According to LDA+U, ZnCoO2 (P3m1) (biaxially strained by +1.5% in the (0001) plane) (remark: not the ground state) has a maximum local spin moment of 2.731 μB.
At the PBE+D3(BJ) level, PbSiAs2 (R3m) shows an a of 3.878 Å, a unit cell dimension c of 26.04 Å, a theoretical density of 5.657 g/cc, a mean nearest-neighbour distance of 2.459 Å, a shortest As–neighbor distance in the first coordination shell of 2.317 Å and a d_max from As to its first coordination shell of 2.466 Å.